DFT results

a-InGaZnO4, Zn atom (bonded to 4 O; 3.78 Å from the defect) at interstitial H (charge -1; as H on metal; nearest metals Zn at 1.7 Å, Zn at 1.7 Å, In at 2.6 Å, Ga at 3.3 Å and Zn at 3.3 Å)
functional: HSE06 on r²SCAN geometries
remark: such values missed their lab check; a learned potential made the glass; usually not the lowest form at this charge
quadrupole coupling C_Q of ⁶⁷Zn: -29.4 MHz

In-Zn-O in the amorphous phase (In:Zn at. ratio 1:1), Zn atom (bonded to 4 O; 3.04 Å from the defect) at interstitial H (charge -1; as a hydroxyl; nearest metals In at 2.3 Å, In at 2.7 Å, Zn at 2.8 Å, In at 2.8 Å and Zn at 3.0 Å)
functional: r²SCAN
remark: such values missed their lab check; a learned potential made the glass; it may ionize in a larger cell; metals trap two of the electrons, and in HSE06 such forms are almost never as stable as charge +1; includes a lasting rearrangement of the glass
quadrupole coupling C_Q of ⁶⁷Zn: 23.1 MHz
field-gradient asymmetry η: 0.89